Simulation summary

HfAg6F12 (R-3, #148) / r2SCAN+rVV10 (remark: the magnetic order is undecided) / total magnetic moment per atom 0.1 μB/atom
BaGeO3 (P63/mmc) / r2SCAN+rVV10 / total magnetic moment per atom 0.0 μB/atom
AuHf2N (P6_3/mmc, #194) / r2SCAN / total magnetic moment per atom 0.0 μB/atom
CrNi2S4 (Imma, #74) / r2SCAN / total magnetic moment per atom 0.3 μB/atom
ScGa2 (Cmmm) / r2SCAN / total magnetic moment per atom 0.0 μB/atom
Sc4TlAl (P-6m2) / PBEsol (remark: the magnetic order is undecided) / total magnetic moment per atom 0.1 μB/atom
MgCa3Si2O8 (P2_1/c, #14) / r2SCAN / total magnetic moment per atom 0.0 μB/atom
Pd8Sn2As (P4/mmm) / LDA / total magnetic moment per atom 0.0 μB/atom
Fe2P2O7 (P-1, #2) / HSE06 / total magnetic moment per atom 0.0 μB/atom
GaCuTa (Cmcm, #63) / r2SCAN / total magnetic moment per atom 0.0 μB/atom
V7In (I4/mmm) / PBEsol / total magnetic moment per atom 0.0 μB/atom
Ga15MnCu16Se24S8 (P1, #1) / r2SCAN / total magnetic moment per atom 0.1 μB/atom